DFT results

* ordered InI₀.₂Br₀.₈ (C2/m): r²SCAN+rVV10 hole mass (at 8° from a) 0.20 m_e, hole mass (along b) 0.28 m_e, hole mass (at 8° from the normal to the ab plane) 3.3 m_e
* Pd2Pt3Cu2 (C2/m): DFT-r2SCAN states at the Fermi level 0.96 per eV per atom
* AuSBr (P21/c): r²SCAN+rVV10 mean Bader basin volume (Au) 19.6 Å³, mean Bader basin volume (S) 22.2 Å³, mean Bader basin volume (Br) 32.3 Å³
* TlBi3V2O10 (P1): DFT-r2SCAN electrons per atom (filled shells, Tl 6s) 1.8, band centre from the valence band top (filled shells, Tl 6s) -2.52 eV, electrons per atom (filled shells, Tl 6p) 0.6, band centre from the valence band top (filled shells, Tl 6p) -2.81 eV, electrons per atom (filled shells, Bi 6s) 1.7, band centre from the valence band top (filled shells, Bi 6s) -8.27 eV
* Sc₂Cu₃Ga (Fmmm): DFT-r2SCAN unscreened plasma energy of free electrons 4.49 eV, least unscreened plasma energy over polarisations 4.00 eV, lowest plasmon 13.35 eV, plasmonic quality −ε1/ε2 at 633 nm 0.80, sunlight absorbed by an opaque piece 36 %, daylight through a 10 nm film 40 %
* AgTeO3 (P21/m): DFT-r2SCAN gap slope with pressure 13.7 meV/GPa, calculated gap slope with log volume -1.07 eV, calculated least direct gap slope with log volume -0.96 eV, hydrostatic bulk modulus 77.9 GPa
* SrLaMgZn (F4̄3m): DFT-r2SCAN reflectance (450 nm) 49 %, reflectance (550 nm) 71 %, reflectance (633 nm) 62 %, reflectance (650 nm) 60 %
* CH₄N₃Rb (Pnma): r²SCAN+rVV10 shifted to the HSE06 gap refractive index at long wavelengths 1.72, electronic permittivity 2.95, refractive index at 589 nm 1.74, birefringence at long wavelengths 0.146, birefringence at 589 nm 0.163, Abbe number 41
* ZrF4 (P-1): r²SCAN shifted to the HSE06 gap refractive index at long wavelengths 1.59, electronic permittivity 2.54, refractive index at 589 nm 1.61, birefringence at long wavelengths 0.044, birefringence at 589 nm 0.045, Abbe number 74 [lab value: ZrF4 (monoclinic, C2/c): refractive index 1.59 (at 589 nm)]
* V₅MoRu₄ (P4/mmm): r²SCAN with spin–orbit coupling magnetic anisotropy constant -0.017 MJ/m³, magnetic anisotropy energy -0.0049 meV per magnetic atom, spin magnetisation 0.20 T
* CsSrHoCl₆ (P312): r²SCAN+rVV10 mean Bader charge (Cs) 0.90 e, mean Bader charge (Sr) 1.63 e, mean Bader charge (Ho) 2.13 e, mean Bader charge (Cl) -0.78 e
* Mn3Cr3Sn2O16 (Cm): r²SCAN+U energy above hull 118 meV/atom, density 5.06 g/cm³, formation energy with spin-orbit coupling -1.843 eV/atom